OF2 in No. 41 (without spin polarization) was studied in r²SCAN+rVV10, where its volumetric mass density equals 2.16 g/cm^3 and its atomisation energy per atom equals 1.56 eV per atom.
low-cristobalite GaPO4 was studied in r2SCAN, where its volumetric mass density equals 3.27 g/cm^3, its formation energy with respect to competing phases equals 8 meV per atom and its atomisation energy per atom equals 5.24 eV per atom. In the lab, it shows a density of 3.26 g/cm³ (orthorhombic (pseudotetragonal), metastable modification, X-ray density).
Within r²SCAN+rVV10, rocksalt BaSe in No. 225 is found to have a volumetric mass density of 4.98 g/cm^3, a formation energy with respect to competing phases of -340 meV per atom and an atomisation energy per atom of 4.86 eV per atom. As measured, it has a density of 5.02 g/cm³ (B1) and a cohesive energy of 800 kJ/mol, or 4.15 eV per atom (heats of formation).
Within r2SCAN, SrLiN in No. 62 is found to have a volumetric mass density of 3.64 g/cm^3, a formation energy with respect to competing phases of -12 meV per atom and an atomisation energy per atom of 3.33 eV per atom.
CuMgAs in No. 129 was studied in r2SCAN, where its volumetric mass density equals 5.50 g/cm^3, its formation energy with respect to competing phases equals 22 meV per atom and its atomisation energy per atom equals 3.25 eV per atom.
Within PBEsol, Al2IrGe3 in No. 108 is found to have a volumetric mass density of 7.56 g/cm^3 and a D(EF) of 0.43 per eV per atom.
KCuHfS3 in Cmcm was studied in r²SCAN+rVV10, where its volumetric mass density equals 5.01 g/cm^3, its formation energy with respect to competing phases equals -91 meV per atom and its atomisation energy per atom equals 4.98 eV per atom.
Within r2SCAN, Zn4P2Se in P42/nmc is found to have a volumetric mass density of 4.91 g/cm^3, a formation energy with respect to competing phases of 18 meV per atom and an atomisation energy per atom of 2.59 eV per atom.
Nb3Ge2 in P4/mbm was studied in r2SCAN, where its volumetric mass density equals 8.41 g/cm^3, its formation energy with respect to competing phases equals 43 meV per atom, its atomisation energy per atom equals 5.89 eV per atom and its D(EF) equals 0.58 per eV per atom.
ThYS2 in No. 166 was studied in r2SCAN, where its volumetric mass density equals 7.18 g/cm^3, its formation energy with respect to competing phases equals 14 meV per atom, its atomisation energy per atom equals 6.13 eV per atom and its D(EF) equals 0.52 per eV per atom.
HfLiSiAs in No. 129 was studied in r2SCAN, where its volumetric mass density equals 7.32 g/cm^3, its formation energy with respect to competing phases equals 18 meV per atom, its atomisation energy per atom equals 4.68 eV per atom and its D(EF) equals 0.16 per eV per atom.
Na4ZnPCl3 in P63/mmc was studied in r²SCAN+rVV10, where its volumetric mass density equals 2.58 g/cm^3 and its atomisation energy per atom equals 3.13 eV per atom.